Calculated properties

- Hf2O6Zr in No. 21: GGA-PBEsol D_calc 4.084 g/cm3, mean NN distance 1.939 Å, unit cell dimension a 6.135 Å, lattice parameter b 10.68 Å, length of lattice vector c 6.751 Å, average nearest-neighbor distance at the 4-coordinate Hf site 1.936 Å
- Fe6PdPt in No. 123: GGA-PBE DOS near EF (about ±0.2 eV) 1.061 states/eV per atom, DOS spin polarization near EF -58.06 %, largest atomic spin magnetic moment 2.673 μ_B
- Mg2GeO4 in P-3m1, +0.5% biaxial strain in the (0001) plane: HSE06@PBE computed lowest direct band-gap energy E_dir 5.101 eV; vs lab value: Mg2GeO4 (spinel, Fd-3m): optical gap 5.1 eV (film, spectroscopic ellipsometry)
- GeN4SiSn in No. 6: PET-OMAD-S (machine-learned potential) volume 13 Å3/atom